Calculated properties

(211) NiCoTa$_4$ surface (I422, #97), slab: large
functional: RPBE
RPBE-calculated oxygen adsorption energy ΔE_O*: -2.41 eV

(131) O3-type Ni$_2$BiNa$_3$O$_6$ surface
functional: RPBE
remark: relaxed again to a volume 9% larger than its try's
RPBE-calculated oxygen adsorption energy ΔE_O*: 2.601 eV
RPBE adsorption energy of OOH: 3.87 eV
RPBE-calculated ΔE$_{ads}$(O) − ΔE$_{ads}$(OOH): -1.27 eV

(110) NbTaHf surface (P4/nmm, #129), slab: large
functional: RPBE
RPBE-calculated oxygen adsorption energy ΔE_O*: -2.76 eV

Pd7Se4 (P21212), (001) surface
functional: RPBE
RPBE-calculated oxygen adsorption energy ΔE_O*: 1.80 eV
RPBE-calculated carbon adsorption energy ΔE_C*: 2.72 eV
RPBE adsorption energy of C relative to that of O: 0.914 eV

(110) Ga$_2$Ni$_6$Gd$_3$ surface (Im$\bar{3}$m, #229)
functional: RPBE
RPBE-calculated oxygen adsorption energy ΔE_O*: -2.589 eV

Sr6Ga7O16 (I-43d), (100) surface
functional: RPBE
RPBE-calculated oxygen adsorption energy ΔE_O*: 0.55 eV

Pd3S (Cmcm), (112) surface
functional: RPBE
RPBE-calculated oxygen adsorption energy ΔE_O*: 1.61 eV
RPBE-calculated carbon adsorption energy ΔE_C*: 2.52 eV
RPBE adsorption energy of C relative to that of O: 0.909 eV

(0001) Hf$_3$GaN$_2$ surface (P6$_3$/mmc, #194), slab: large
functional: RPBE
RPBE-calculated oxygen adsorption energy ΔE_O*: -3.29 eV